DFT results

We ran r2SCAN meta-GGA on the (1 0 2) Cu1 Er2 Ga1 surface (P4/mmm) and found that its surface energy is 1.2 J/m².